Relaxed structures from a DFT study of these cases:
- the reaction Zn* + F* + iPrOH(g) → Zn(OiPr)* + HF(g) at a top Zn atom (originally bonded to 5 F) on ZnF2(110)
- the reaction Zn(OiPr)* + F* → Zn vacancy + ZnF(OiPr)(g) at a top Zn atom (originally bonded to 5 F) on ZnF2(110)
- the reaction Zn* + 2 F* → Zn vacancy + ZnF2(g) at a top Zn atom (originally bonded to 5 F) on ZnF2(110)
- the reaction Zn* + 2 F* + iPrOH(g) → Zn vacancy + ZnF(OiPr)(g) + HF(g) at a top Zn atom (originally bonded to 5 F) on ZnF2(110)
- the vacancy left by removing a top Zn atom (originally bonded to 5 F) and 2 F on ZnF2(110)
- the etch reaction ZnF2(s) + iPrOH(g) → ZnF(OiPr)(g) + HF(g) of bulk ZnF2 (P42/mnm)
- a top Zn atom (originally bonded to 5 F) carrying 1 OiPr (the surface has 1 F fewer) on ZnF2(110)

They can include metastable forms and reference structures, such as a clean host or a free molecule. Learned potentials proposed many of the starting structures, and made any amorphous part.

A slab (C3F95H7OZn48), relaxed in r2SCAN+rVV10 with the first 40 atoms held:
154
Lattice="13.2354 0 0 6.6177 12.4841 0 0 0 30" pbc="T T F"
F 0.038 0 6
F 6.654 0 6
F 6.655 3.121 6
F 13.273 3.121 6
F 6.655 6.242 6
F 13.272 6.242 6
F 6.656 9.364 6
F 13.272 9.363 6
F 4.474 1.561 6.997
F 11.092 1.561 6.997
F 4.474 4.682 6.997
F 11.091 4.682 6.997
F 4.474 7.803 6.997
F 11.091 7.803 6.997
F 11.091 10.924 6.997
F 17.709 10.924 6.997
Zn 6.56 1.561 7.133
Zn 13.178 1.561 7.133
Zn 6.56 4.682 7.133
Zn 13.178 4.682 7.133
Zn 6.56 7.803 7.133
Zn 13.178 7.803 7.133
Zn 6.56 10.924 7.133
Zn 13.178 10.924 7.133
F 2.024 1.561 7.246
F 8.642 1.561 7.245
F 8.642 4.682 7.246
F 15.259 4.682 7.246
F 8.642 7.803 7.246
F 15.259 7.803 7.245
F 8.642 10.924 7.246
F 15.259 10.924 7.246
Zn 3.267 0 7.312
Zn 9.885 0 7.311
Zn 3.267 3.121 7.311
Zn 9.884 3.121 7.311
Zn 9.884 6.242 7.312
Zn 16.502 6.242 7.311
Zn 9.884 9.363 7.312
Zn 16.502 9.363 7.311
F 6.457 -0.001 8.56
F 13.075 0 8.56
F 6.458 3.122 8.56
F 13.074 3.123 8.56
F 6.462 6.241 8.563
F 13.081 6.242 8.559
F 6.462 9.365 8.563
F 13.081 9.364 8.559
F 3.419 3.127 9.263
F 10.024 3.131 9.263
F 3.417 6.243 9.265
F 10.03 6.246 9.27
F 10.03 9.36 9.27
F 16.651 9.364 9.265
F 10.025 12.475 9.263
F 16.655 12.479 9.263
F 1.321 1.565 10.433
F 7.938 1.557 10.434
F 7.937 4.676 10.443
F 14.565 4.676 10.425
F 7.949 7.803 10.428
F 14.569 7.803 10.429
F 7.937 10.931 10.443
F 14.565 10.931 10.425
Zn 3.308 1.563 10.543
Zn 9.926 1.559 10.543
Zn 13.233 0.004 10.557
Zn 6.615 3.119 10.557
Zn 13.233 3.125 10.56
Zn 3.316 4.685 10.561
Zn 9.926 4.69 10.568
Zn 6.632 6.246 10.566
Zn 13.248 6.241 10.555
Zn 9.943 7.803 10.578
Zn 16.557 7.803 10.556
Zn 6.633 9.36 10.566
Zn 13.249 9.365 10.555
Zn 9.926 10.916 10.568
Zn 16.552 10.921 10.561
Zn 13.233 12.481 10.56
F 5.296 1.558 10.673
F 11.914 1.564 10.673
F 5.304 4.692 10.698
F 11.915 4.692 10.692
F 5.308 7.803 10.691
F 11.93 7.804 10.68
F 11.915 10.914 10.692
F 18.539 10.914 10.698
F 3.222 0.012 11.836
F 9.828 0 11.849
F 3.21 3.122 11.849
F 9.838 3.11 11.835
F 9.783 6.245 11.867
F 16.455 6.246 11.855
F 9.781 9.361 11.867
F 16.454 9.36 11.855
F 0.134 0.019 12.557
F 6.752 3.104 12.558
F 13.391 3.125 12.562
F 13.463 6.219 12.55
F 6.819 6.268 12.578
F 6.822 9.338 12.578
F 13.465 9.388 12.55
F 13.389 12.48 12.563
F 11.292 7.805 13.611
Zn 3.361 0.005 13.783
Zn 3.335 3.128 13.799
Zn 9.972 3.117 13.782
Zn 3.38 6.253 13.805
Zn 9.956 6.277 13.831
Zn 9.952 9.33 13.831
Zn 16.612 9.353 13.805
Zn 16.577 12.478 13.799
F 4.589 1.567 13.887
F 11.207 1.557 13.885
F 4.6 4.676 13.859
F 11.196 4.695 13.865
F 4.631 7.804 13.889
Zn 13.302 7.803 13.938
F 11.197 10.908 13.866
F 17.837 10.927 13.855
Zn 6.672 1.555 13.993
Zn 13.29 1.566 13.991
F 8.732 4.634 14.042
Zn 6.672 4.671 13.968
Zn 13.285 4.694 13.98
Zn 6.785 7.803 14.015
Zn 6.673 10.935 13.968
Zn 13.287 10.913 13.981
F 8.732 10.975 14.043
F 2.138 1.568 14.12
F 8.756 1.551 14.12
F 15.386 4.7 14.147
F 15.393 7.802 14.14
F 15.388 10.909 14.149
O 8.873 7.803 14.55
F 13.193 0.003 15.128
F 6.586 3.119 15.13
F 13.194 3.136 15.122
F 6.561 6.221 15.14
F 13.144 6.262 15.114
F 13.148 9.345 15.114
F 6.564 9.385 15.14
F 13.19 12.47 15.123
C 8.98 7.8 16.032
H 10.737 6.521 16.091
H 10.717 9.106 16.098
H 9.15 5.654 16.174
H 9.117 9.948 16.183
H 7.958 7.791 16.411
C 9.704 6.547 16.473
C 9.684 9.063 16.479
H 9.79 6.516 17.561
H 9.769 9.09 17.567

A slab (C3F95H7OZn48), relaxed in r2SCAN+rVV10 with the first 40 atoms held:
154
Lattice="13.2354 0 0 6.6177 12.4841 0 0 0 30" pbc="T T F"
F 0.038 0 6
F 6.654 0 6
F 6.655 3.121 6
F 13.273 3.121 6
F 6.655 6.242 6
F 13.272 6.242 6
F 6.656 9.364 6
F 13.272 9.363 6
F 4.474 1.561 6.997
F 11.092 1.561 6.997
F 4.474 4.682 6.997
F 11.091 4.682 6.997
F 4.474 7.803 6.997
F 11.091 7.803 6.997
F 11.091 10.924 6.997
F 17.709 10.924 6.997
Zn 6.56 1.561 7.133
Zn 13.178 1.561 7.133
Zn 6.56 4.682 7.133
Zn 13.178 4.682 7.133
Zn 6.56 7.803 7.133
Zn 13.178 7.803 7.133
Zn 6.56 10.924 7.133
Zn 13.178 10.924 7.133
F 2.024 1.561 7.246
F 8.642 1.561 7.245
F 8.642 4.682 7.246
F 15.259 4.682 7.246
F 8.642 7.803 7.246
F 15.259 7.803 7.245
F 8.642 10.924 7.246
F 15.259 10.924 7.246
Zn 3.267 0 7.312
Zn 9.885 0 7.311
Zn 3.267 3.121 7.311
Zn 9.884 3.121 7.311
Zn 9.884 6.242 7.312
Zn 16.502 6.242 7.311
Zn 9.884 9.363 7.312
Zn 16.502 9.363 7.311
F 6.479 0.003 8.562
F 13.097 0 8.56
F 6.475 3.123 8.561
F 13.093 3.12 8.563
F 6.475 6.241 8.561
F 13.093 6.244 8.563
F 6.479 9.361 8.562
F 13.097 9.364 8.56
F 3.366 0.004 9.265
F 9.996 0.009 9.264
F 3.362 3.122 9.267
F 9.974 3.126 9.272
F 3.362 6.242 9.267
F 9.975 6.238 9.272
F 9.995 9.355 9.265
F 16.601 9.36 9.264
F 1.304 1.575 10.505
F 7.929 1.576 10.501
F 7.914 4.682 10.526
F 14.532 4.683 10.509
F 7.929 7.788 10.501
F 14.539 7.788 10.506
F 7.931 10.923 10.467
Zn 9.92 10.925 10.549
F 14.549 10.926 10.467
Zn 16.538 10.923 10.549
Zn 6.61 0.003 10.566
F 5.275 1.546 10.627
F 11.906 1.547 10.641
Zn 3.291 1.562 10.563
Zn 9.918 1.568 10.572
Zn 6.582 3.119 10.562
Zn 13.2 3.123 10.571
Zn 3.282 4.682 10.562
F 5.268 4.682 10.626
Zn 9.896 4.682 10.583
F 11.891 4.682 10.621
Zn 6.581 6.245 10.562
Zn 13.199 6.241 10.571
F 5.275 7.819 10.626
Zn 9.918 7.796 10.572
F 11.906 7.818 10.641
Zn 16.526 7.802 10.563
Zn 6.611 9.362 10.566
Zn 13.227 9.368 10.562
F 11.905 10.926 10.649
F 18.523 10.922 10.649
Zn 19.844 12.48 10.562
F 9.841 9.375 11.844
F 16.459 12.473 11.844
F 3.24 -0.001 11.856
F 3.248 3.122 11.863
F 9.95 3.12 11.879
F 9.951 6.244 11.879
F 16.485 6.242 11.863
F 16.475 9.365 11.855
F 6.705 -0.001 12.571
F 6.583 3.091 12.562
F 13.218 3.151 12.59
F 13.215 6.213 12.59
F 6.581 6.274 12.561
F 6.707 9.364 12.571
F 13.345 9.378 12.567
F 6.727 12.472 12.566
F 8.627 4.683 13.727
Zn 3.35 0.003 13.807
Zn 3.294 3.128 13.818
Zn 9.968 3.155 13.849
Zn 9.972 6.21 13.849
Zn 16.534 6.236 13.818
Zn 9.947 9.366 13.793
Zn 16.581 9.361 13.807
Zn 16.567 12.483 13.792
F 11.209 1.521 13.905
F 11.209 7.845 13.906
F 11.198 10.929 13.927
F 17.816 10.917 13.924
F 2.103 1.546 14.04
Zn 13.266 1.546 13.981
F 4.558 1.579 13.997
Zn 6.654 1.573 13.997
F 8.743 1.57 14.032
F 4.54 4.681 14.021
Zn 6.62 4.682 13.96
Zn 13.157 4.683 14.036
F 15.302 4.683 14.028
F 4.558 7.787 13.999
Zn 6.654 7.791 13.997
F 8.743 7.792 14.033
Zn 13.266 7.819 13.982
F 15.338 7.816 14.036
Zn 6.66 10.916 14.002
Zn 13.277 10.932 14.002
F 8.744 10.927 14.098
F 15.363 10.924 14.1
O 11.069 4.682 14.539
F 6.611 0.014 15.139
F 6.688 3.139 15.143
F 6.684 6.226 15.142
F 6.615 9.351 15.14
F 13.219 9.372 15.144
F 19.832 12.477 15.144
F 13.313 3.09 15.16
F 13.311 6.275 15.161
C 10.971 4.681 16.024
H 9.22 3.393 16.12
H 9.223 5.972 16.122
H 10.815 2.535 16.153
H 10.819 6.828 16.156
H 11.994 4.68 16.397
C 10.262 3.422 16.473
C 10.265 5.941 16.475
H 10.209 3.38 17.562
H 10.212 5.981 17.565

A slab (C3F95H7OZn48), relaxed in r2SCAN+rVV10 with the first 40 atoms held:
154
Lattice="13.2354 0 0 6.6177 12.4841 0 0 0 30" pbc="T T F"
F 0.038 0 6
F 6.654 0 6
F 6.655 3.121 6
F 13.273 3.121 6
F 6.655 6.242 6
F 13.272 6.242 6
F 6.656 9.364 6
F 13.272 9.363 6
F 4.474 1.561 6.997
F 11.092 1.561 6.997
F 4.474 4.682 6.997
F 11.091 4.682 6.997
F 4.474 7.803 6.997
F 11.091 7.803 6.997
F 11.091 10.924 6.997
F 17.709 10.924 6.997
Zn 6.56 1.561 7.133
Zn 13.178 1.561 7.133
Zn 6.56 4.682 7.133
Zn 13.178 4.682 7.133
Zn 6.56 7.803 7.133
Zn 13.178 7.803 7.133
Zn 6.56 10.924 7.133
Zn 13.178 10.924 7.133
F 2.024 1.561 7.246
F 8.642 1.561 7.245
F 8.642 4.682 7.246
F 15.259 4.682 7.246
F 8.642 7.803 7.246
F 15.259 7.803 7.245
F 8.642 10.924 7.246
F 15.259 10.924 7.246
Zn 3.267 0 7.312
Zn 9.885 0 7.311
Zn 3.267 3.121 7.311
Zn 9.884 3.121 7.311
Zn 9.884 6.242 7.312
Zn 16.502 6.242 7.311
Zn 9.884 9.363 7.312
Zn 16.502 9.363 7.311
F 6.457 -0.001 8.56
F 13.075 -0.001 8.559
F 6.457 3.123 8.559
F 13.075 3.123 8.559
F 6.461 6.241 8.563
F 13.082 6.241 8.559
F 6.461 9.364 8.563
F 13.082 9.364 8.558
F 3.42 3.127 9.263
F 10.026 3.131 9.263
F 3.417 6.242 9.265
F 10.031 6.244 9.27
F 10.032 9.359 9.269
F 16.653 9.364 9.264
F 10.026 12.475 9.262
F 16.656 12.479 9.262
F 1.321 1.565 10.432
F 7.939 1.557 10.431
F 7.938 4.676 10.442
F 14.565 4.674 10.424
F 7.949 7.802 10.427
F 14.57 7.803 10.428
F 7.938 10.929 10.44
F 14.566 10.93 10.423
Zn 3.309 1.562 10.543
Zn 9.928 1.559 10.543
Zn 13.234 0.002 10.557
Zn 6.616 3.117 10.556
Zn 13.234 3.124 10.559
Zn 3.317 4.684 10.561
Zn 9.927 4.689 10.57
Zn 6.634 6.245 10.566
Zn 13.249 6.24 10.555
Zn 9.944 7.801 10.578
Zn 16.558 7.802 10.558
Zn 6.633 9.36 10.566
Zn 13.25 9.363 10.555
Zn 9.928 10.914 10.566
Zn 16.552 10.92 10.56
Zn 13.235 12.481 10.56
F 5.296 1.557 10.673
F 11.916 1.564 10.674
F 5.305 4.691 10.699
F 11.916 4.69 10.693
F 5.309 7.803 10.692
F 11.931 7.802 10.68
F 11.917 10.913 10.691
F 18.54 10.914 10.699
F 3.219 0.01 11.834
F 9.829 0 11.848
F 3.209 3.121 11.848
F 9.839 3.109 11.836
F 9.782 6.244 11.868
F 16.455 6.245 11.855
F 9.781 9.36 11.864
F 16.455 9.36 11.855
F 13.467 6.217 12.549
F 13.467 9.385 12.549
F 0.137 0.017 12.557
F 6.757 3.102 12.556
F 13.392 3.126 12.564
F 6.822 6.268 12.577
F 6.823 9.338 12.577
F 13.396 12.48 12.561
F 11.293 7.803 13.608
Zn 3.36 0.005 13.781
Zn 3.342 3.128 13.799
Zn 9.977 3.116 13.784
Zn 3.38 6.252 13.805
Zn 9.955 6.276 13.833
Zn 9.957 9.329 13.827
Zn 16.615 9.352 13.805
Zn 16.577 12.476 13.798
F 4.591 1.565 13.879
F 11.208 1.556 13.883
F 4.603 4.676 13.852
F 11.197 4.696 13.866
F 4.632 7.803 13.887
Zn 13.304 7.801 13.936
F 11.199 10.909 13.857
F 17.838 10.928 13.856
Zn 6.675 1.553 13.992
Zn 13.292 1.568 13.992
F 8.733 4.631 14.042
Zn 6.674 4.67 13.966
Zn 13.288 4.692 13.98
Zn 6.788 7.803 14.016
Zn 6.676 10.934 13.969
Zn 13.287 10.911 13.98
F 8.736 10.972 14.048
F 8.756 1.55 14.121
F 2.141 1.57 14.121
F 15.394 7.802 14.141
F 15.389 10.906 14.147
F 15.39 4.698 14.151
O 8.874 7.804 14.548
F 13.198 0.004 15.128
F 6.578 3.117 15.127
F 13.191 3.136 15.125
F 6.564 6.22 15.139
F 13.146 6.26 15.113
F 13.151 9.342 15.113
F 6.561 9.385 15.139
F 13.184 12.468 15.122
C 8.985 7.813 16.031
H 10.663 6.434 16.098
H 10.798 9.015 16.078
H 9.028 5.662 16.202
H 9.253 9.954 16.159
H 7.966 7.871 16.412
C 9.634 6.524 16.486
C 9.767 9.037 16.462
H 9.854 9.074 17.549
H 9.73 6.506 17.574

A slab (C3F95H7OZn48), relaxed in r2SCAN+rVV10 with the first 40 atoms held:
154
Lattice="13.2354 0 0 6.6177 12.4841 0 0 0 30" pbc="T T F"
F 0.038 0 6
F 6.654 0 6
F 6.655 3.121 6
F 13.273 3.121 6
F 6.655 6.242 6
F 13.272 6.242 6
F 6.656 9.364 6
F 13.272 9.363 6
F 4.474 1.561 6.997
F 11.092 1.561 6.997
F 4.474 4.682 6.997
F 11.091 4.682 6.997
F 4.474 7.803 6.997
F 11.091 7.803 6.997
F 11.091 10.924 6.997
F 17.709 10.924 6.997
Zn 6.56 1.561 7.133
Zn 13.178 1.561 7.133
Zn 6.56 4.682 7.133
Zn 13.178 4.682 7.133
Zn 6.56 7.803 7.133
Zn 13.178 7.803 7.133
Zn 6.56 10.924 7.133
Zn 13.178 10.924 7.133
F 2.024 1.561 7.246
F 8.642 1.561 7.245
F 8.642 4.682 7.246
F 15.259 4.682 7.246
F 8.642 7.803 7.246
F 15.259 7.803 7.245
F 8.642 10.924 7.246
F 15.259 10.924 7.246
Zn 3.267 0 7.312
Zn 9.885 0 7.311
Zn 3.267 3.121 7.311
Zn 9.884 3.121 7.311
Zn 9.884 6.242 7.312
Zn 16.502 6.242 7.311
Zn 9.884 9.363 7.312
Zn 16.502 9.363 7.311
F 13.088 6.243 8.548
F 13.05 0.007 8.557
F 6.459 3.123 8.563
F 13.089 3.12 8.559
F 6.446 6.242 8.56
F 6.459 9.362 8.563
F 13.09 9.365 8.557
F 13.051 12.479 8.558
F 3.431 0.017 9.261
F 3.413 3.126 9.268
F 10.041 3.138 9.262
F 3.42 6.243 9.267
F 10.034 6.243 9.281
F 10.043 9.346 9.262
F 16.648 9.359 9.268
F 16.668 12.469 9.261
F 1.327 1.55 10.418
F 7.923 1.533 10.391
F 7.946 4.698 10.434
F 14.575 4.687 10.431
F 7.948 7.785 10.431
F 14.575 7.798 10.435
F 14.564 10.937 10.415
F 7.922 10.952 10.388
Zn 9.918 1.548 10.519
Zn 13.251 6.241 10.53
Zn 13.255 9.371 10.549
Zn 9.917 10.937 10.518
Zn 13.216 0.004 10.556
Zn 3.313 1.574 10.564
Zn 6.647 3.124 10.563
Zn 13.254 3.116 10.554
Zn 3.327 4.686 10.559
Zn 9.942 4.691 10.609
Zn 6.628 6.243 10.563
Zn 9.944 7.794 10.61
Zn 16.563 7.799 10.559
Zn 6.65 9.36 10.564
Zn 16.549 10.911 10.565
Zn 13.216 12.481 10.559
F 5.299 1.579 10.706
F 11.91 1.574 10.701
F 5.311 4.68 10.699
F 11.94 4.678 10.666
F 5.311 7.807 10.699
F 11.943 7.808 10.662
F 11.91 10.911 10.7
F 18.535 10.904 10.707
F 3.21 0.013 11.846
F 9.673 3.063 11.794
F 9.66 9.423 11.792
F 16.445 12.472 11.848
F 3.207 3.138 11.866
F 9.871 6.242 11.909
F 16.477 6.243 11.869
F 16.444 9.348 11.866
F 13.518 3.078 12.55
F 13.47 6.236 12.549
F 13.525 9.415 12.544
F 6.762 0.006 12.564
F 6.824 3.143 12.572
F 6.785 6.246 12.584
F 6.83 9.336 12.576
F 6.762 12.476 12.561
F 11.269 4.413 13.388
F 11.266 8.078 13.357
Zn 9.87 3.084 13.743
Zn 9.873 9.401 13.738
Zn 3.381 0.034 13.793
Zn 3.296 3.158 13.816
Zn 3.401 6.243 13.815
Zn 16.538 9.327 13.816
Zn 16.614 12.451 13.795
F 11.2 1.548 13.864
F 4.595 1.612 13.89
F 4.59 4.662 13.945
Zn 13.216 4.677 13.911
Zn 10.422 6.244 13.86
Zn 13.218 7.817 13.878
F 11.201 10.938 13.859
F 17.832 10.875 13.89
Zn 6.668 1.558 13.987
Zn 13.278 1.566 13.974
Zn 6.789 4.699 13.998
F 4.592 7.822 13.95
Zn 6.795 7.782 14.004
Zn 6.67 10.924 13.988
Zn 13.278 10.913 13.988
F 8.749 1.498 14.126
F 8.75 10.986 14.123
F 2.142 1.575 14.159
F 15.32 4.747 14.168
F 8.921 4.754 14.19
F 8.945 7.726 14.23
F 15.322 7.74 14.163
F 15.378 10.907 14.165
O 12.291 6.264 14.862
F 13.161 0.012 15.12
F 6.699 3.131 15.119
F 13.2 3.157 15.117
F 6.604 6.24 15.142
F 13.179 9.311 15.112
F 6.705 9.351 15.121
F 13.161 12.472 15.124
C 12.226 6.331 16.311
H 10.226 5.491 16.391
H 11.55 4.3 16.529
H 14.303 6.873 16.486
H 13.98 5.123 16.627
H 11.881 7.342 16.563
C 11.225 5.306 16.805
C 13.614 6.122 16.879
H 11.13 5.352 17.891
H 13.601 6.216 17.965
